Simulation summary

Within r2SCAN, monoclinic RbC2O2 (C2/m, No. 12) is found to have a mean Bader charge (Rb) of 0.90 e, a mean Bader charge (C) of 0.85 e and a mean Bader charge (O) of -1.30 e.
Within r2SCAN, monoclinic CoNi5Pt2 (C2/m, No. 12) is found to have a mean Bader charge (Co) of 0.47 e, a mean Bader charge (Ni) of 0.17 e and a mean Bader charge (Pt) of -0.67 e.
Within r2SCAN, orthorhombic Ti5AuSn3 (Ima2, No. 46) is found to have a mean Bader charge (Ti) of 1.10 e, a mean Bader charge (Au) of -1.23 e and a mean Bader charge (Sn) of -1.42 e.
orthorhombic K3VSi2O7 (Cmcm, No. 63) was studied in r2SCAN+U, where its mean Bader charge (K) equals 0.84 e, its mean Bader charge (V) equals 2.05 e, its mean Bader charge (Si) equals 3.31 e and its mean Bader charge (O) equals -1.60 e.
orthorhombic NdCuGe2 (Cmcm, No. 63) was studied in r2SCAN, where its mean Bader charge (Nd) equals 1.53 e, its mean Bader charge (Cu) equals -0.30 e and its mean Bader charge (Ge) equals -0.61 e.
Within r2SCAN+rVV10, rhombohedral Sb16Te3 (R-3m, No. 166) is found to have a mean Bader charge (Sb) of 0.07 e and a mean Bader charge (Te) of -0.40 e.
Within r2SCAN, orthorhombic NaPdPu2S4 (Cmcm, No. 63) is found to have a mean Bader charge (Na) of 0.89 e, a mean Bader charge (Pd) of 0.00 e, a mean Bader charge (Pu) of 1.81 e and a mean Bader charge (S) of -1.13 e.
Within r2SCAN, orthorhombic ordered Mg1.5Zn4.5Ga (Immm, No. 71) is found to have a mean Bader charge (Mg) of 1.58 e, a mean Bader charge (Zn) of -0.43 e and a mean Bader charge (Ga) of -0.41 e.
tetragonal Ni4Rh3Cu (I4/mmm, No. 139) was studied in r2SCAN, where its mean Bader charge (Ni) equals 0.15 e, its mean Bader charge (Rh) equals -0.23 e and its mean Bader charge (Cu) equals 0.10 e.
triclinic C2H10K4N2OPbSe4 (P-1, No. 2) was studied in r2SCAN+rVV10, where its mean Bader charge (Se) equals -1.00 e.
Within r2SCAN+rVV10, rhombohedral BaIn2SnBr6 (R3, No. 146) is found to have a mean Bader charge (Ba) of 1.55 e, a mean Bader charge (In) of 0.71 e, a mean Bader charge (Sn) of 1.20 e and a mean Bader charge (Br) of -0.69 e.
Ca2Ir2In (C2/c) was studied in r2SCAN, where its mean Bader charge (Ca) equals 1.37 e, its mean Bader charge (Ir) equals -1.44 e and its mean Bader charge (In) equals 0.13 e.
orthorhombic Cs2NaAlBi2 (Ibam, No. 72) was studied in r2SCAN+rVV10, where its mean Bader charge (Cs) equals 0.67 e, its mean Bader charge (Na) equals 0.78 e, its mean Bader charge (Al) equals 1.29 e and its mean Bader charge (Bi) equals -1.71 e.
Within r2SCAN+rVV10, Cs3U3SnS8 (R-3m) is found to have a mean Bader charge (Cs) of 0.81 e, a mean Bader charge (U) of 2.05 e, a mean Bader charge (Sn) of 1.06 e and a mean Bader charge (S) of -1.20 e.
Ag6PdF12 (R-3) was studied in r2SCAN, where its mean Bader charge (Ag) equals 1.01 e, its mean Bader charge (Pd) equals 1.76 e and its mean Bader charge (F) equals -0.65 e.
orthorhombic La2NiAu3 (Pmm2, No. 25) was studied in r2SCAN, where its mean Bader charge (La) equals 1.62 e, its mean Bader charge (Ni) equals -0.40 e and its mean Bader charge (Au) equals -0.95 e.
triclinic C12H17FN2O3 (P-1, No. 2) was studied in r2SCAN+rVV10, where its mean Bader charge (C) equals 0.50 e, its mean Bader charge (H) equals 0.05 e, its mean Bader charge (O) equals -1.21 e, its mean Bader charge (N) equals -1.29 e and its mean Bader charge (F) equals -0.67 e.
tetragonal Ta2NbRh (P4_2/mmc, No. 131) was studied in r2SCAN, where its mean Bader charge (Ta) equals 0.58 e, its mean Bader charge (Nb) equals 0.67 e and its mean Bader charge (Rh) equals -1.82 e.
Within r2SCAN, C14 MoBe2 (P63/mmc) is found to have a mean Bader charge (Mo) of -0.57 e.
monoclinic Mg8IrGa2 (C2/m, No. 12) was studied in r2SCAN, where its mean Bader charge (Mg) equals 1.45 e, its mean Bader charge (Ir) equals -5.30 e and its mean Bader charge (Ga) equals -3.16 e.
rhombohedral Cs4Rb3KH8 (R-3m, No. 166) was studied in r2SCAN+rVV10, where its mean Bader charge (Cs) equals 0.75 e, its mean Bader charge (Rb) equals 0.78 e, its mean Bader charge (K) equals 0.80 e and its mean Bader charge (H) equals -0.77 e.
Within r2SCAN, Mn3Ni12Ag (P4/mmm) is found to have a mean Bader charge (Mn) of 0.68 e, a mean Bader charge (Ni) of -0.16 e and a mean Bader charge (Ag) of -0.18 e.
Within r2SCAN+U, rhombohedral Zn2Fe3RhO8 (R-3m, No. 166) is found to have a mean Bader charge (Zn) of 1.35 e, a mean Bader charge (Fe) of 1.91 e, a mean Bader charge (Rh) of 1.35 e and a mean Bader charge (O) of -1.22 e.
rhombohedral Rb2MgZnCl6 (R-3m, No. 166) was studied in r2SCAN+rVV10, where its mean Bader charge (Rb) equals 0.88 e, its mean Bader charge (Mg) equals 1.74 e, its mean Bader charge (Zn) equals 1.24 e and its mean Bader charge (Cl) equals -0.79 e.
Within r2SCAN, monoclinic LaAg2O4 (C2/c, No. 15) is found to have a mean Bader charge (Ag) of 1.02 e, a mean Bader charge (La) of 2.21 e and a mean Bader charge (O) of -1.06 e.
rhombohedral Rb2PaTe3O12 (R-3m, No. 166) was studied in r2SCAN, where its mean Bader charge (Rb) equals 0.92 e, its mean Bader charge (Pa) equals 3.00 e, its mean Bader charge (Te) equals 3.32 e and its mean Bader charge (O) equals -1.23 e.
MgAg4Au2 (P1) was studied in r2SCAN, where its mean Bader charge (Mg) equals 1.60 e, its mean Bader charge (Ag) equals -0.12 e and its mean Bader charge (Au) equals -0.55 e.
tetragonal CeFe4B4 (P4_2/n, No. 86) was studied in r2SCAN, where its mean Bader charge (Ce) equals 1.56 e, its mean Bader charge (Fe) equals 0.23 e and its mean Bader charge (B) equals -0.62 e.
Y6CuZn5 (Immm) was studied in r2SCAN, where its mean Bader charge (Y) equals 1.50 e, its mean Bader charge (Cu) equals -1.60 e and its mean Bader charge (Zn) equals -1.47 e.
beta-cryolite (sodium hexafluoroaluminate) (Immm, No. 71) was studied in r2SCAN, where its mean Bader charge (Na) equals 0.92 e, its mean Bader charge (Al) equals 2.63 e and its mean Bader charge (F) equals -0.90 e.
La2Ni4Ge3P (P-4m2) was studied in r2SCAN, where its mean Bader charge (La) equals 1.55 e, its mean Bader charge (Ni) equals -0.32 e, its mean Bader charge (Ge) equals -0.37 e and its mean Bader charge (P) equals -0.70 e.
Within r2SCAN, LaNbPt2Sn2 (Pmn21) is found to have a mean Bader charge (La) of 1.53 e, a mean Bader charge (Nb) of 1.45 e, a mean Bader charge (Pt) of -1.62 e and a mean Bader charge (Sn) of 0.13 e.